Simulation summary

Hf3SiO8 in I-42m, tetragonal by DFT-HSE06 => net moment 0.00 μB/atom
Rb2Ca6Si4O15 in P2/c, monoclinic by DFT-r2SCAN => shear modulus 58 GPa, Young's modulus 144 GPa